When tricarbonyl(trimethylenemethane)ruthenium adsorbed on clean (111) facet of Ir (slab cell with a surface area of 1.02 nm²) is calculated with r²SCAN+rVV10 (remark: the adsorbed molecule has a nearly broken bond), the molecular adsorption energy (negative if bound) is -3.61 eV.

We ran DFT-r2SCAN on interstitial H in Si2N2O [Cmc21] (charge +1) and found that its avg. Bader charge (2 N sites, 2.8 Å from defect center) is -2.30 e, its Bader effective charge of an individual N atom at a distance of 2.9 Å from the defect center is -2.31 e, its Bader effective charge of an individual Si atom at a distance of 3.0 Å from the defect center is 3.13 e, its Bader effective charge of an individual N atom at a distance of 3.0 Å from the defect center is -2.30 e, its avg. Bader charge (2 Si sites, 3.2 Å from defect center) is 3.13 e and its Bader effective charge of an individual O atom at a distance of 3.3 Å from the defect center is -1.64 e.

We ran r²SCAN-D4//PBE0-D3(BJ) on the gas-phase reaction SnMe2Cl2 → SnMeCl2 + Me and found that its bond dissociation enthalpy, ΔH_298 is 256.1 kJ mol⁻¹.

We ran optB86b-vdW on an antiparallel bilayer of CdI2-type CaCl2 on InSe in AbbA BaC stacking (stacking order: bottom → top, anions: uppercase, in-plane lattices: strained to match) (remark: not checked against measurements; sensitive to the choice of valence shells) and found that its d_int (distance between the layers' facing atomic planes) is 3.043 angstrom.